{"compound": "monoclinic Ga2Cr2SeS5", "space_group": "Cm, No. 8", "method": "rev-vdW-DF2", "me* [m₀]": 0.89}
{"compound": "monoclinic HgPbSnO2Cl2", "space_group": "Cm, No. 8", "method": "revTPSS", "me* [m₀]": 0.54}
{"compound": "rhombohedral CrS2", "space_group": "R3m, No. 160", "system": "ultrathin sheet, 3L", "method": "rMGGAC", "me* [m₀]": 0.87}
{"compound": "tetragonal MoCu2Se4", "space_group": "I-42m, No. 121", "method": "DFT-LDA", "me* [m₀]": 1.19}
{"compound": "monoclinic Ga5InTe3Se3", "space_group": "Cm, No. 8", "method": "r2SCAN+D3(BJ)+SOC", "me* [m₀]": 0.28}
{"compound": "tetragonal ZnHg2CdS4", "space_group": "I-42m, No. 121", "method": "r2SCAN+SOC", "me* [m₀]": 0.09}
{"compound": "monoclinic HgCdBeTe3", "space_group": "Cm, No. 8", "method": "WC", "me* [m₀]": 0.07}
{"compound": "KNaHg2Br6", "space_group": "R-3", "method": "EV93", "me* [m₀]": 0.58}
{"compound": "cubic SnRbCsBr6", "space_group": "F-43m, No. 216", "method": "DFT-LDA", "me* [m₀]": 0.24}
{"compound": "monoclinic IrCuS2", "space_group": "C2/m, No. 12", "method": "DFT-LDA", "remark": "doubtful", "me* [m₀]": 0.38}
{"compound": "monoclinic ScNaAs2O7", "space_group": "C2, No. 5", "method": "DFT (PBEsol)", "me* [m₀]": 0.53}
{"compound": "monoclinic Zn2SrRb2S4", "space_group": "C2/m, No. 12", "method": "DFT-LDA", "me* [m₀]": 0.25}
{"compound": "Cs2RbTcO4", "space_group": "I-42m", "method": "HSE06 hybrid DFT", "me* [m₀]": 1.34}
{"compound": "rock-salt MgSe", "space_group": "Fm-3m, No. 225", "method": "vdW-DF-cx", "remark": "doubtful", "me* [m₀]": 0.29}
{"compound": "Cu2HgGeS3Te", "space_group": "Cm", "method": "r2SCAN meta-GGA", "remark": "doubtful: the gap is so narrow that the bands may be inverted", "me* [m₀]": 0.07}
{"compound": "monoclinic ZrGe3O8", "space_group": "P2, No. 3", "method": "r2SCAN meta-GGA", "me* [m₀]": 0.39}
{"compound": "cubic K2SCl6", "space_group": "Fm-3m, No. 225", "method": "DFT (PBEsol)", "me* [m₀]": 0.47}
{"compound": "Hf3Zr2S2Se8", "space_group": "Cm", "system": "sheet, 1 layer", "method": "r2SCAN+D3(BJ)", "remark": "doubtful", "me* [m₀]": 0.39}
{"compound": "monoclinic Al2GaInO6", "space_group": "C2/c, No. 15", "method": "DFT-LDA", "me* [m₀]": 0.32}
{"compound": "monoclinic Hf3Ca2O8", "space_group": "C2/m, No. 12", "method": "DFT-LDA", "me* [m₀]": 0.94}
{"compound": "monoclinic LiKCsSb", "space_group": "P21/m, No. 11", "method": "DFT (PBEsol)", "me* [m₀]": 0.18}
{"compound": "monoclinic PbLi2GeS3Se", "space_group": "Cm, No. 8", "method": "r2SCAN meta-GGA", "me* [m₀]": 0.38}
{"compound": "orthorhombic TiHfSr2Ba2S8", "space_group": "Amm2, No. 38", "method": "MS-PBEl", "remark": "doubtful", "me* [m₀]": 0.27}
{"compound": "orthorhombic SiP2", "space_group": "Pnma, No. 62", "method": "HISS", "me* [m₀]": 0.51}
{"compound": "tetragonal Sn2BeMgAs4", "space_group": "I-4, No. 82", "method": "r2SCAN meta-GGA", "remark": "doubtful", "me* [m₀]": 0.09}
{"compound": "monoclinic SnPbSr2O6", "space_group": "P21/c, No. 14", "method": "DFT (PBEsol)", "me* [m₀]": 0.55}
{"compound": "As4TeS5", "space_group": "Cm", "method": "rev-vdW-DF2", "remark": "doubtful", "me* [m₀]": 0.34}
{"compound": "monoclinic ScLi2SbS4", "space_group": "P2/m, No. 10", "method": "DFT (PBEsol)", "me* [m₀]": 0.68}
{"compound": "monoclinic Ga3AlHg2Se4Te4", "space_group": "C2, No. 5", "method": "r2SCAN meta-GGA", "me* [m₀]": 0.15}
{"compound": "monoclinic ZnCd3S4", "space_group": "Cm, No. 8", "method": "r2SCAN meta-GGA", "me* [m₀]": 0.16}
{"compound": "rhombohedral Al2MgSe4", "space_group": "R-3m, No. 166", "method": "HSE03+SOC", "me* [m₀]": 0.20}
{"compound": "orthorhombic Al2GaAs3", "space_group": "Pmn21, No. 31", "method": "HISS", "remark": "doubtful", "me* [m₀]": 0.32}